{"formula": "TiN(111), with a full layer of O in the places of the next N, and H on one O in three versus amorphous SiO2 with 4.1 OH per nm²", "case": "initial uptake of tricarbonyl(trimethylenemethane)ruthenium after the inhibitor trimethoxy(propyl)silane (100 Pa; a full layer wherever it stays), precursor at 10 Pa", "xc": "transition-state theory on rev-vdW-DF2//r2SCAN+rVV10 (no better than guessing on published processes)", "remark": "this method missed its lab check on sticking probabilities; first steps on ideal surfaces, not a film's selectivity; one patch of a glass that a learned potential made; the reference surface relaxed to a lower form; the slab has a lower form; this approach missed its lab check on selectivity", "log₁₀ of the uptake selectivity ratio, oxidized TiN over SiO2, at 150 °C": -7.4}